Relaxed structures from a DFT study of Sc on Hf's site next to interstitial H in HfO2 (P21/c)

They can include metastable forms and reference structures, such as a clean host or a free molecule. Learned potentials proposed many of the starting structures, and made any amorphous part.

A periodic cell (HHf47O96Sc), relaxed in r2SCAN:
145
Lattice="-4.2421 10.3633 -5.2226 4.2421 10.3633 5.2226 11.0983 -5.1817 -5.2226" pbc="T T T"
Hf 7.762 7.546 -8.919
O 6.173 6.438 -7.95
O 6.67 3.928 -7.729
O 6.673 9.125 -7.724
O 8.489 1.728 -7.018
O 3.371 6.915 -7.013
O 8.487 6.908 -7.024
Hf 5.095 2.811 -6.748
Hf -0.018 7.987 -6.745
Hf 5.096 7.992 -6.748
Hf 7.308 0.219 -6.312
Hf 2.197 5.399 -6.304
Hf 7.304 5.401 -6.319
Hf 2.192 10.58 -6.308
Hf 7.293 10.588 -6.285
O 9.045 -0.851 -6.042
O 3.927 4.33 -6.039
O 9.032 4.322 -6.043
O -1.19 9.502 -6.039
O 3.924 9.504 -6.036
O 9.022 9.512 -6.028
O 10.853 -3.847 -5.34
O 5.74 1.339 -5.335
O 10.896 1.349 -5.324
O 0.628 6.517 -5.33
O 5.734 6.521 -5.336
O 10.847 6.532 -5.338
O 0.617 11.689 -5.335
O 5.724 11.704 -5.321
O 10.843 11.697 -5.33
O 6.235 3.848 -5.118
O 1.121 9.02 -5.103
O 6.227 9.031 -5.106
O 8.05 0.867 -4.409
O 2.924 6.034 -4.382
O 8.037 6.047 -4.414
O -2.178 11.22 -4.41
O 2.927 11.207 -4.4
O 8.038 11.223 -4.392
Hf 9.763 -0.214 -4.138
Hf 4.66 4.965 -4.133
Hf 9.754 4.985 -4.144
Hf -0.451 10.146 -4.135
Hf 4.649 10.141 -4.125
Hf 9.77 10.148 -4.133
Hf 9.779 15.324 -4.146
Hf 6.869 2.379 -3.7
Hf 11.928 2.443 -3.668
Hf 1.757 7.557 -3.685
Hf 6.868 7.56 -3.694
Hf 11.98 7.559 -3.706
Hf 1.764 12.737 -3.701
Hf 6.87 12.743 -3.692
Hf 11.991 12.736 -3.702
O 8.604 -1.729 -3.429
O 3.492 3.442 -3.436
O 8.604 3.453 -3.426
O -1.621 8.626 -3.427
O 3.487 8.615 -3.416
O 8.6 8.631 -3.425
O 3.508 13.797 -3.436
O 8.603 13.814 -3.433
O -1.659 13.867 -3.412
O 5.307 1.253 -2.726
O 10.398 1.261 -2.718
O 0.191 6.425 -2.724
O 5.297 6.439 -2.722
O 10.414 6.433 -2.721
O 0.185 11.617 -2.726
O 5.303 11.614 -2.716
O 10.418 11.62 -2.72
O 5.308 16.799 -2.721
O 5.802 -1.257 -2.497
O 0.681 3.92 -2.506
O 5.799 3.932 -2.516
O 10.914 3.922 -2.504
O 0.683 9.106 -2.492
O 5.796 9.105 -2.495
O 10.91 9.108 -2.501
O 0.722 14.259 -2.496
O 5.803 14.292 -2.496
O 2.495 1.728 -1.798
O 7.604 1.737 -1.789
O 12.698 1.746 -1.783
O 7.613 6.914 -1.797
O 12.715 6.924 -1.792
O 2.503 12.093 -1.789
O 7.609 12.102 -1.788
O 2.513 17.273 -1.792
O 2.474 6.927 -1.72
Hf -0.897 2.799 -1.528
Hf 4.221 2.82 -1.518
Hf 9.32 2.809 -1.514
Hf -0.887 7.988 -1.522
Hf 4.226 7.986 -1.505
Hf 9.336 7.989 -1.522
Hf -0.893 13.2 -1.547
Hf 4.226 13.168 -1.524
Hf 1.325 0.213 -1.094
Hf 1.332 5.35 -1.125
Hf 6.436 5.398 -1.089
Hf 11.558 5.402 -1.081
Hf 1.323 10.592 -1.089
Hf 6.44 10.578 -1.086
Hf 1.32 15.76 -1.103
O 3.063 4.328 -0.83
O 8.18 4.339 -0.823
O 13.289 4.328 -0.841
O 3.056 9.519 -0.822
O 8.17 9.506 -0.817
O 3.059 14.69 -0.826
O 4.89 6.527 -0.112
O 9.984 6.522 -0.107
O 4.864 11.694 -0.107
O 5.425 3.813 0.078
O 10.481 3.848 0.109
O 0.253 3.851 0.111
O 0.234 9.049 0.116
O 5.36 9.031 0.114
O 10.48 9.031 0.114
O 0.242 14.219 0.108
O 5.363 14.205 0.111
O 0.25 19.384 0.105
O 7.179 6.033 0.823
O 12.294 6.042 0.813
O 2.048 11.208 0.831
O 7.176 11.217 0.815
O 2.059 16.403 0.81
O 1.986 5.888 0.958
Sc 3.95 4.932 1.068
Hf 8.903 4.966 1.09
Hf 3.784 10.143 1.084
Hf 8.903 10.144 1.091
Hf 3.781 15.327 1.074
H 1.754 5.083 1.471
Hf 5.999 7.546 1.528
Hf 11.116 7.555 1.526
Hf 6.009 12.728 1.519
O 2.623 8.567 1.745
O 7.732 8.631 1.796
O 2.616 13.807 1.788
O 4.457 6.437 2.521
O 4.425 11.619 2.496
O 4.91 9.112 2.716
Hf 3.358 7.961 3.687

A periodic cell (HHf47O96Sc, charge -2), relaxed in r2SCAN:
145
Lattice="-4.2421 10.3633 -5.2226 4.2421 10.3633 5.2226 11.0983 -5.1817 -5.2226" pbc="T T T"
Sc 7.791 7.543 -8.926
O 6.174 6.465 -7.9
O 6.673 3.96 -7.707
O 6.664 9.134 -7.705
O 8.729 6.674 -7.211
O 8.48 1.72 -7.014
O 3.364 6.914 -7.008
Hf 5.116 2.84 -6.739
Hf -0.023 7.987 -6.746
Hf 5.155 7.973 -6.719
Hf 7.308 0.209 -6.305
Hf 2.203 5.407 -6.299
Hf 7.347 5.55 -6.254
Hf 2.198 10.571 -6.313
Hf 7.297 10.575 -6.31
O 9.012 -0.887 -6.025
O 3.881 4.287 -6.017
O 9.024 4.298 -5.987
O -1.202 9.475 -6.048
O 3.897 9.493 -6.033
O 9.025 9.477 -6.043
H 7.369 7.469 -5.741
O 10.821 -3.875 -5.358
O 0.621 11.701 -5.351
O 5.738 1.326 -5.343
O 10.842 1.341 -5.326
O 0.604 6.52 -5.336
O 5.518 6.453 -5.273
O 10.855 6.508 -5.33
O 5.738 11.723 -5.327
O 10.845 11.698 -5.336
O 6.208 3.83 -5.099
O 1.104 9.031 -5.103
O 6.149 9.123 -5.077
O -2.149 11.237 -4.506
O 8.043 0.841 -4.403
O 2.873 6.003 -4.37
O 2.922 11.241 -4.418
O 8.057 11.228 -4.409
O 7.983 5.881 -4.267
Hf 9.79 -0.248 -4.122
Hf 9.774 4.936 -4.116
Hf 4.649 4.956 -4.113
Hf 9.776 10.137 -4.144
Hf -0.486 10.165 -4.142
Hf 4.629 10.156 -4.117
Hf 9.812 15.366 -4.104
Hf 6.878 7.55 -3.812
Hf 6.879 2.369 -3.71
Hf 11.986 2.364 -3.697
Hf 1.741 7.552 -3.686
Hf 11.984 7.553 -3.702
Hf 1.765 12.749 -3.71
Hf 6.894 12.746 -3.694
Hf 11.977 12.75 -3.683
O 8.609 8.609 -3.463
O 8.599 -1.731 -3.402
O 3.473 3.423 -3.422
O 8.634 3.386 -3.424
O -1.639 8.644 -3.409
O 3.462 8.634 -3.42
O -1.602 13.845 -3.423
O 3.496 13.824 -3.428
O 8.607 13.838 -3.417
O 5.303 1.249 -2.738
O 10.418 1.258 -2.718
O 0.174 6.428 -2.715
O 5.291 6.436 -2.706
O 10.417 6.434 -2.723
O 0.254 11.614 -2.746
O 5.308 11.634 -2.724
O 10.415 11.621 -2.727
O 5.298 16.801 -2.727
O 5.784 -1.259 -2.5
O 0.683 3.918 -2.508
O 5.795 3.919 -2.492
O 10.915 3.925 -2.486
O 0.668 9.104 -2.481
O 5.783 9.112 -2.503
O 10.899 9.106 -2.502
O 0.711 14.288 -2.499
O 5.8 14.298 -2.496
O 2.503 1.713 -1.829
O 7.601 1.734 -1.786
O 12.729 1.723 -1.797
O 2.487 6.917 -1.786
O 7.604 6.927 -1.808
O 12.724 6.907 -1.8
O 2.52 12.091 -1.797
O 7.624 12.09 -1.804
O 2.499 17.262 -1.809
Hf -0.903 13.154 -1.572
Hf -0.881 2.803 -1.504
Hf 4.217 2.803 -1.528
Hf 9.334 2.801 -1.515
Hf -0.907 8.007 -1.503
Hf 4.231 7.98 -1.534
Hf 9.321 7.975 -1.538
Hf 4.229 13.178 -1.525
Hf 1.321 0.23 -1.086
Hf 1.309 5.388 -1.082
Hf 6.444 5.418 -1.108
Hf 11.564 5.4 -1.076
Hf 1.329 10.584 -1.092
Hf 6.443 10.58 -1.106
Hf 1.318 15.76 -1.086
O 3.05 4.322 -0.825
O 8.172 4.33 -0.826
O 13.274 4.312 -0.797
O 3.054 9.502 -0.814
O 8.17 9.506 -0.834
O 3.044 14.684 -0.812
O 4.873 6.524 -0.111
O 9.984 6.518 -0.114
O 4.87 11.693 -0.123
O 0.23 3.861 0.086
O 5.361 3.851 0.107
O 10.479 3.858 0.121
O 0.265 9.023 0.123
O 5.363 9.028 0.11
O 10.467 9.021 0.115
O 0.253 14.212 0.114
O 5.34 14.203 0.111
O 0.247 19.387 0.119
O 7.18 6.047 0.804
O 12.297 6.049 0.824
O 2.065 6.051 0.808
O 2.073 11.233 0.81
O 7.174 11.213 0.799
O 2.058 16.419 0.814
Hf 3.786 4.957 1.087
Hf 8.908 4.972 1.085
Hf 3.789 10.14 1.083
Hf 8.902 10.143 1.079
Hf 3.779 15.326 1.091
Hf 5.998 7.551 1.521
Hf 11.131 7.558 1.54
Hf 5.999 12.728 1.513
O 2.608 8.641 1.804
O 7.724 8.63 1.786
O 2.605 13.823 1.805
O 4.425 6.432 2.5
O 4.426 11.618 2.485
O 4.918 9.097 2.719
Hf 3.346 7.996 3.708

A periodic cell (HHf47O96Sc, charge +1, net moment 1 μB), relaxed in HSEsol:
145
Lattice="-4.2175 10.3054 -5.1754 4.2175 10.3054 5.1754 11.0328 -5.1527 -5.1754" pbc="T T T"
Hf 7.704 7.502 -8.848
O 6.138 6.403 -7.872
O 6.625 3.91 -7.668
O 6.632 9.069 -7.666
O 3.349 6.877 -6.95
O 8.434 6.897 -6.971
O 8.418 1.743 -6.943
Hf 5.067 2.79 -6.69
Hf -0.013 7.939 -6.686
Hf 5.07 7.937 -6.689
Hf 7.262 0.214 -6.26
Hf 7.257 5.379 -6.265
Hf 2.184 5.364 -6.246
Hf 2.203 10.496 -6.245
Hf 7.25 10.524 -6.23
O 9.009 -0.825 -5.999
O 3.899 4.295 -5.973
O 8.982 4.334 -6
O 3.913 9.447 -5.978
O -1.166 9.475 -6.001
O 8.985 9.471 -6.005
O 10.791 -3.815 -5.281
O 5.71 1.332 -5.278
O 10.795 1.363 -5.268
O 0.625 6.474 -5.27
O 5.701 6.484 -5.281
O 10.784 6.502 -5.291
O 0.635 11.599 -5.282
O 5.689 11.633 -5.263
O 10.78 11.638 -5.273
O 6.2 3.83 -5.083
O 1.117 8.956 -5.066
O 6.192 8.977 -5.066
O 7.99 0.842 -4.36
O 2.912 6.003 -4.354
O 7.983 6.008 -4.371
O -2.171 11.143 -4.359
O 2.91 11.128 -4.351
O 7.985 11.148 -4.353
Hf 9.692 -0.216 -4.087
Hf 4.641 4.946 -4.103
Hf 9.698 4.967 -4.104
Hf -0.445 10.086 -4.101
Hf 4.63 10.081 -4.08
Hf 9.713 10.094 -4.104
Hf 9.714 15.24 -4.108
Hf 6.847 2.373 -3.679
Hf 1.748 7.508 -3.659
Hf 6.832 7.522 -3.657
Hf 11.906 7.519 -3.675
Hf 1.757 12.663 -3.669
Hf 6.829 12.669 -3.657
Hf 11.909 12.67 -3.667
Hf 11.859 2.437 -3.62
O -1.639 13.8 -3.46
O 8.555 -1.732 -3.402
O 8.569 3.42 -3.409
O -1.612 8.574 -3.407
O 3.462 8.554 -3.373
O 8.556 8.576 -3.401
O 3.486 13.708 -3.411
O 8.555 13.728 -3.405
O 3.458 3.464 -3.342
O 10.339 1.25 -2.683
O 5.273 1.253 -2.694
O 0.167 6.41 -2.69
O 5.273 6.398 -2.687
O 10.352 6.399 -2.691
O 5.274 11.545 -2.679
O 0.185 11.555 -2.702
O 10.355 11.552 -2.691
O 5.275 16.706 -2.686
O 5.767 -1.245 -2.487
O 0.653 3.921 -2.491
O 5.775 3.904 -2.504
O 10.841 3.904 -2.482
O 0.68 9.049 -2.475
O 5.756 9.053 -2.472
O 10.846 9.058 -2.491
O 0.713 14.188 -2.485
O 5.761 14.21 -2.48
O 7.549 1.734 -1.77
O 12.616 1.75 -1.76
O 7.562 6.887 -1.77
O 12.63 6.895 -1.772
O 2.482 12.028 -1.771
O 7.56 12.038 -1.768
O 2.49 17.195 -1.762
O 2.479 1.775 -1.732
O 2.49 6.794 -1.71
Hf 4.275 2.719 -1.533
Hf -0.904 2.777 -1.52
Hf 9.268 2.786 -1.496
Hf 4.212 7.934 -1.49
Hf 9.284 7.945 -1.512
Hf -0.91 7.974 -1.513
Hf -0.877 13.118 -1.539
Hf 4.202 13.088 -1.511
Hf 1.318 0.21 -1.074
Hf 1.183 5.382 -1.12
Hf 6.407 5.364 -1.076
Hf 11.482 5.37 -1.067
Hf 1.316 10.525 -1.077
Hf 6.4 10.523 -1.068
Hf 1.313 15.675 -1.081
O 2.982 4.287 -0.793
O 8.132 4.316 -0.818
O 13.214 4.318 -0.835
O 3.029 9.441 -0.81
O 8.123 9.463 -0.808
O 3.045 14.616 -0.825
O 4.849 6.473 -0.103
O 9.921 6.483 -0.097
O 4.836 11.625 -0.093
O 0.254 3.843 0.099
O 5.341 3.785 0.052
O 10.413 3.823 0.104
O 0.224 9.002 0.11
O 5.327 8.974 0.107
O 10.417 8.977 0.099
O 0.237 14.137 0.092
O 5.329 14.121 0.108
O 0.248 19.285 0.095
O 7.117 5.979 0.827
O 12.213 6 0.81
O 2.031 11.133 0.826
O 7.136 11.17 0.831
O 2.034 16.3 0.816
O 1.958 5.861 0.933
Sc 3.95 4.949 1.113
Hf 8.851 4.937 1.083
Hf 3.764 10.088 1.075
Hf 8.854 10.084 1.07
Hf 3.749 15.24 1.054
H 1.734 5.031 1.413
Hf 5.97 7.513 1.521
Hf 11.046 7.51 1.513
Hf 5.968 12.676 1.52
O 2.612 8.517 1.734
O 7.697 8.572 1.772
O 2.606 13.711 1.758
O 4.435 6.409 2.514
O 4.42 11.561 2.488
O 4.881 9.067 2.686
Hf 3.336 7.926 3.659

A periodic cell (HHf47O96Sc), relaxed in HSEsol:
145
Lattice="-4.2175 10.3054 -5.1754 4.2175 10.3054 5.1754 11.0328 -5.1527 -5.1754" pbc="T T T"
Hf 7.711 7.505 -8.836
O 6.138 6.401 -7.87
O 6.628 3.907 -7.667
O 6.631 9.074 -7.662
O 8.432 6.879 -6.956
O 8.432 1.73 -6.948
O 3.344 6.888 -6.943
Hf 5.066 2.793 -6.689
Hf -0.017 7.941 -6.686
Hf 5.066 7.946 -6.688
Hf 7.264 0.216 -6.253
Hf 7.261 5.369 -6.259
Hf 2.183 5.367 -6.245
Hf 2.178 10.519 -6.249
Hf 7.248 10.527 -6.226
O 8.999 -0.835 -5.995
O 3.91 4.317 -5.992
O 8.986 4.308 -5.995
O -1.176 9.461 -5.992
O 3.907 9.463 -5.989
O 8.973 9.468 -5.978
O 10.791 -3.825 -5.283
O 5.708 1.332 -5.279
O 10.835 1.34 -5.269
O 0.625 6.482 -5.274
O 5.703 6.485 -5.28
O 10.784 6.496 -5.283
O 0.615 11.626 -5.279
O 5.692 11.639 -5.265
O 10.781 11.632 -5.275
O 6.196 3.825 -5.08
O 1.112 8.97 -5.065
O 6.187 8.979 -5.068
O 7.996 0.851 -4.362
O 7.984 6.002 -4.366
O 2.901 11.133 -4.352
O -2.17 11.15 -4.364
O 2.899 5.989 -4.336
O 7.983 11.15 -4.344
Hf 9.708 -0.211 -4.102
Hf 4.634 4.939 -4.098
Hf 9.7 4.957 -4.108
Hf -0.447 10.092 -4.1
Hf 4.622 10.086 -4.089
Hf 9.713 10.093 -4.097
Hf 9.721 15.24 -4.11
Hf 6.828 2.368 -3.665
Hf 1.745 7.517 -3.65
Hf 6.828 7.519 -3.659
Hf 11.908 7.519 -3.67
Hf 1.752 12.669 -3.666
Hf 6.828 12.674 -3.656
Hf 11.92 12.666 -3.667
Hf 11.863 2.422 -3.634
O 8.56 -1.731 -3.406
O 3.478 3.413 -3.412
O 8.561 3.423 -3.403
O -1.604 8.568 -3.403
O 3.473 8.556 -3.392
O 8.556 8.572 -3.401
O 3.493 13.708 -3.412
O 8.559 13.726 -3.408
O -1.656 13.799 -3.384
O 5.276 1.246 -2.693
O 10.339 1.253 -2.685
O 0.192 6.389 -2.692
O 5.268 6.403 -2.69
O 10.355 6.396 -2.689
O 5.274 11.548 -2.684
O 0.183 11.554 -2.695
O 10.359 11.555 -2.688
O 5.279 16.705 -2.688
O 5.765 -1.249 -2.482
O 0.675 3.899 -2.491
O 5.763 3.91 -2.5
O 10.847 3.901 -2.489
O 0.677 9.058 -2.478
O 5.759 9.056 -2.48
O 10.844 9.058 -2.486
O 0.711 14.181 -2.483
O 5.766 14.214 -2.481
O 2.473 1.732 -1.774
O 7.553 1.738 -1.766
O 12.617 1.747 -1.76
O 7.562 6.887 -1.773
O 12.633 6.897 -1.769
O 2.48 12.037 -1.765
O 7.556 12.046 -1.764
O 2.489 17.188 -1.768
O 2.452 6.9 -1.699
Hf -0.89 2.782 -1.516
Hf 4.197 2.803 -1.506
Hf 9.267 2.792 -1.502
Hf -0.88 7.941 -1.51
Hf 4.203 7.94 -1.494
Hf 9.282 7.943 -1.51
Hf -0.887 13.126 -1.534
Hf 4.201 13.093 -1.512
Hf 1.316 0.211 -1.083
Hf 1.325 5.32 -1.112
Hf 6.398 5.366 -1.077
Hf 11.488 5.37 -1.07
Hf 1.313 10.53 -1.077
Hf 6.4 10.517 -1.074
Hf 1.311 15.669 -1.092
O 3.053 4.317 -0.826
O 8.139 4.325 -0.822
O 13.218 4.314 -0.841
O 3.044 9.476 -0.822
O 8.129 9.465 -0.817
O 3.047 14.619 -0.826
O 4.863 6.491 -0.105
O 9.928 6.486 -0.098
O 4.837 11.629 -0.098
O 0.25 3.827 0.102
O 5.389 3.794 0.071
O 10.417 3.826 0.101
O 0.231 8.994 0.107
O 5.327 8.98 0.106
O 10.416 8.979 0.105
O 0.237 14.138 0.098
O 5.329 14.125 0.103
O 0.247 19.275 0.096
O 7.13 5.989 0.823
O 12.215 5.996 0.813
O 2.028 11.133 0.831
O 7.127 11.143 0.816
O 2.039 16.299 0.81
O 1.965 5.837 0.959
Sc 3.927 4.912 1.053
Hf 8.851 4.94 1.079
Hf 3.762 10.088 1.072
Hf 8.852 10.089 1.08
Hf 3.759 15.243 1.063
H 1.763 5.01 1.458
Hf 5.963 7.506 1.516
Hf 11.05 7.515 1.514
Hf 5.972 12.66 1.508
O 2.616 8.507 1.722
O 7.694 8.572 1.773
O 2.608 13.718 1.764
O 4.432 6.4 2.502
O 4.402 11.553 2.482
O 4.88 9.062 2.684
Hf 3.34 7.915 3.652

A periodic cell (HHf47O96Sc, charge -2), relaxed in HSEsol:
145
Lattice="-4.2175 10.3054 -5.1754 4.2175 10.3054 5.1754 11.0328 -5.1527 -5.1754" pbc="T T T"
Sc 7.746 7.501 -8.842
O 6.14 6.426 -7.829
O 6.631 3.936 -7.645
O 6.628 9.084 -7.644
O 8.674 6.643 -7.143
O 8.424 1.719 -6.944
O 3.343 6.884 -6.937
Hf 5.085 2.82 -6.679
Hf -0.021 7.941 -6.687
Hf 5.136 7.925 -6.658
Hf 2.186 10.509 -6.253
Hf 7.253 10.514 -6.25
Hf 7.263 0.205 -6.245
Hf 2.19 5.377 -6.24
Hf 7.294 5.514 -6.201
O 8.966 -0.872 -5.976
O 3.863 4.27 -5.967
O -1.188 9.433 -6
O 8.975 9.43 -5.992
O 3.885 9.45 -5.984
O 8.973 4.282 -5.94
H 7.295 7.439 -5.726
O 10.761 -3.852 -5.303
O 5.706 1.32 -5.285
O 10.781 1.334 -5.27
O 0.603 6.485 -5.279
O 10.794 6.472 -5.274
O 0.619 11.636 -5.293
O 10.782 11.633 -5.28
O 5.706 11.659 -5.269
O 5.484 6.416 -5.215
O 6.171 3.81 -5.06
O 1.096 8.979 -5.065
O 6.114 9.075 -5.034
O -2.144 11.166 -4.459
O 7.99 0.828 -4.355
O 2.898 11.167 -4.371
O 8.004 11.157 -4.362
O 2.848 5.958 -4.32
O 7.934 5.857 -4.236
Hf 9.734 -0.245 -4.086
Hf 4.619 4.927 -4.075
Hf 9.715 4.913 -4.084
Hf -0.483 10.111 -4.106
Hf 4.602 10.102 -4.081
Hf 9.718 10.081 -4.108
Hf 9.754 15.281 -4.072
Hf 6.831 7.51 -3.773
Hf 6.837 2.359 -3.673
Hf 11.913 2.354 -3.662
Hf 1.729 7.512 -3.65
Hf 11.912 7.513 -3.666
Hf 1.753 12.68 -3.674
Hf 6.852 12.676 -3.659
Hf 11.905 12.68 -3.648
O 8.557 -1.731 -3.375
O 3.46 3.389 -3.397
O 8.585 3.365 -3.399
O -1.623 8.584 -3.386
O 3.448 8.575 -3.394
O 8.562 8.553 -3.436
O 3.483 13.736 -3.404
O -1.588 13.757 -3.4
O 8.562 13.751 -3.393
O 5.275 1.241 -2.703
O 10.357 1.251 -2.685
O 0.174 6.391 -2.682
O 5.261 6.398 -2.674
O 10.357 6.397 -2.69
O 0.254 11.549 -2.712
O 5.279 11.568 -2.691
O 10.355 11.554 -2.693
O 5.271 16.707 -2.693
O 5.749 -1.251 -2.484
O 0.677 3.896 -2.492
O 5.758 3.897 -2.476
O 10.849 3.904 -2.472
O 0.661 9.054 -2.467
O 5.747 9.06 -2.486
O 10.833 9.055 -2.487
O 0.704 14.21 -2.484
O 5.765 14.219 -2.482
O 2.481 1.715 -1.805
O 7.55 1.736 -1.763
O 12.647 1.723 -1.774
O 2.465 6.89 -1.762
O 7.552 6.897 -1.788
O 12.643 6.879 -1.777
O 2.499 12.034 -1.774
O 7.573 12.031 -1.78
O 2.478 17.176 -1.785
Hf -0.897 13.078 -1.56
Hf -0.874 2.785 -1.492
Hf 4.193 2.783 -1.514
Hf 9.281 2.784 -1.503
Hf 4.207 7.933 -1.52
Hf 9.267 7.929 -1.526
Hf -0.902 7.96 -1.492
Hf 4.206 13.103 -1.513
Hf 1.312 0.227 -1.075
Hf 1.3 5.355 -1.069
Hf 6.405 5.384 -1.095
Hf 11.493 5.369 -1.065
Hf 1.32 10.523 -1.08
Hf 6.404 10.518 -1.093
Hf 1.309 15.67 -1.073
O 3.04 4.31 -0.826
O 8.131 4.317 -0.824
O 13.202 4.299 -0.798
O 3.042 9.46 -0.814
O 8.129 9.462 -0.831
O 3.033 14.613 -0.811
O 4.847 6.488 -0.101
O 9.927 6.482 -0.104
O 4.843 11.628 -0.114
O 0.229 3.837 0.079
O 5.328 3.829 0.099
O 10.415 3.835 0.112
O 0.26 8.974 0.114
O 5.329 8.976 0.101
O 10.405 8.97 0.107
O 0.249 14.132 0.105
O 5.308 14.123 0.102
O 0.244 19.277 0.109
O 2.047 6.008 0.807
O 7.133 6.003 0.804
O 12.218 6.004 0.822
O 7.125 11.138 0.801
O 2.054 11.159 0.81
O 2.04 16.316 0.814
Hf 3.764 4.931 1.076
Hf 8.858 4.947 1.074
Hf 3.768 10.085 1.072
Hf 8.851 10.087 1.069
Hf 3.759 15.242 1.08
Hf 5.962 7.511 1.51
Hf 11.068 7.518 1.53
Hf 5.962 12.658 1.501
O 2.599 8.582 1.78
O 7.686 8.571 1.764
O 2.597 13.735 1.782
O 4.402 6.396 2.486
O 4.402 11.552 2.47
O 4.887 9.047 2.686
Hf 3.327 7.949 3.672
